DFT results

| Compound | Symmetry | Case | Theory | Remark | Result |
|---|---|---|---|---|---|
| ordered Hg0.5Zn0.5S0.75Se0.25 | Pm | at the lattice parameters of Cd2Zn2S3Se | GGA-PBE | - | mean NN distance 2.438 angstrom; average of the 4 shortest interatomic distances from the Hg site 2.582 angstrom |
| SrHfRu4Si4 | C2/m | +1.6% biaxial strain in (010), no Poisson relaxation | GGA-PBEsol | - | mean NN distance 2.492 angstrom; shortest Hf nearest-neighbour distance 3.106 angstrom; largest Hf–ligand distance in the first coordination shell 3.527 angstrom |
| ordered W0.5Mo0.5SSe | Pm | +4.5% axial strain along [100] at fixed cross-section | PBE+D3(BJ) | - | mean NN distance 2.455 angstrom; shortest W nearest-neighbour distance 2.417 angstrom; largest W–ligand distance in the first coordination shell 2.560 angstrom |
| HfZrCoP | P21/m | -2.25% uniaxial strain along [100], other dimensions held | GGA-PBE | - | mean NN distance 2.472 angstrom; shortest Zr nearest-neighbour distance 2.648 angstrom; largest Zr–ligand distance in the first coordination shell 2.812 angstrom |
| Mg2TiO4 | Fd-3m | at the lattice parameters of Mg2SiO4 | GGA-PBE | - | mean NN distance 1.867 angstrom; average of the 4 shortest interatomic distances from the Ti site 1.808 angstrom |
| antiperovskite Ti3AlN | - | +3% axial strain along [110] at fixed cross-section | GGA-PBE | - | mean NN distance 2.247 angstrom; shortest Al nearest-neighbour distance 2.919 angstrom; largest Al–ligand distance in the first coordination shell 3.006 angstrom |
| zinc-blende InSb | - | +2% axial strain along [001] at fixed cross-section | GGA-PBE | - | mean NN distance 2.881 angstrom; shortest Sb nearest-neighbour distance 2.881 angstrom; largest Sb–ligand distance in the first coordination shell 2.881 angstrom |
| ordered In0.375Ga0.5Al0.125As | Pm | +2% biaxial strain in (001), no Poisson relaxation | GGA-PBE | - | mean NN distance 2.555 angstrom; shortest In nearest-neighbour distance 2.656 angstrom; largest In–ligand distance in the first coordination shell 2.695 angstrom |
| ordered Ge0.25Si0.75O2 | C2 | at the lattice parameters of SnSi3O8 | GGA-PBEsol | - | mean NN distance 1.644 angstrom |
| W2TiVO8 | Pmmm | [010], [001] shear strain component = +3.6% | GGA-PBE | - | mean NN distance 1.981 angstrom; shortest V nearest-neighbour distance 1.987 angstrom; largest V–ligand distance in the first coordination shell 1.995 angstrom |
| La4Y2O9 | C2/m | -2.25% biaxial strain in the (001) plane, other dimensions held | r²SCAN | - | mean NN distance 2.303 angstrom; shortest La nearest-neighbour distance 2.308 angstrom; largest La–ligand distance in the first coordination shell 2.755 angstrom |
| W2SeTe3 | - | sheet, -0.75% biaxial strain in its plane | GGA-PBEsol | - | mean NN distance 2.667 angstrom; thickness d from the bottommost to the topmost atom 4.183 angstrom; shortest Te nearest-neighbour distance 2.689 angstrom; largest Te–ligand distance in the first coordination shell 2.779 angstrom |
| EuBi3 | P4/mmm | - | GGA-PBEsol | doubtful: the k-mesh, or the interpolation on it, may be too coarse | mean NN distance 3.462 angstrom; lattice parameter a 4.896 angstrom; lattice parameter c 4.975 angstrom |
| ordered PbHf0.5Ti0.5O3 | Fm-3m | -2.25% biaxial strain in (001), no Poisson relaxation | GGA-PBEsol | - | mean NN distance 2.101 angstrom; shortest Ti nearest-neighbour distance 1.905 angstrom; largest Ti–ligand distance in the first coordination shell 1.957 angstrom |
| InFe3O6 | R3 | +2% biaxial strain in (0001), no Poisson relaxation | GGA-PBEsol | - | mean NN distance 1.975 angstrom; shortest O nearest-neighbour distance 1.953 angstrom; largest O–ligand distance in the first coordination shell 2.283 angstrom |
| InAlO3 | Pm-3m | at the lattice parameters of YAlO3 | GGA-PBE | - | mean NN distance 2.010 angstrom; average of the 12 shortest interatomic distances from the In site 2.625 angstrom |
| Sc2GaN3 | Immm | on the lattice of Sc2InN3 | GGA-PBE | - | mean NN distance 2.276 angstrom; average of the 6 shortest interatomic distances from the Ga site 2.280 angstrom |
| AgAuSn2 | P-3m1 | at the lattice parameters of AgCuSn2 | GGA-PBE | - | mean NN distance 2.760 angstrom; average of the 8 shortest interatomic distances from the Au site 2.781 angstrom |
| AgCu2Al | F-43m | at the lattice parameters of AgCu2Sn | r²SCAN | - | mean NN distance 2.742 angstrom; average of the 8 shortest interatomic distances from the Al site 2.742 angstrom |
| FeCo3Ni2 | P3m1 | at the lattice parameters of FeCo3Pd2 | GGA-PBEsol | - | mean NN distance 2.537 angstrom; average of the 12 shortest interatomic distances from the Ni site 2.582 angstrom |
| InGaTe2 | - | sheet | GGA-PBEsol | - | mean NN distance 2.678 angstrom; thickness d from the bottommost to the topmost atom 5.290 angstrom; lattice parameter a 4.160 angstrom; average of the 3 shortest interatomic distances from the Te site 2.754 angstrom |
| Ta2NbSi6 | C222 | +2% biaxial strain in (001), no Poisson relaxation | r²SCAN | - | mean NN distance 2.582 angstrom; shortest Si nearest-neighbour distance 2.562 angstrom; largest Si–ligand distance in the first coordination shell 2.903 angstrom |
| NiBNP | P-6m2 | on the lattice of FeBNP | rev-vdW-DF2 | - | mean NN distance 1.820 angstrom; average of the 3 shortest interatomic distances from the Ni site 1.820 angstrom |
| BiMnSe3 | C2/m | at the lattice parameters of BiMnS3 | rev-vdW-DF2 | - | mean NN distance 2.489 angstrom; average of the 2 shortest interatomic distances from the Se site 2.416 angstrom |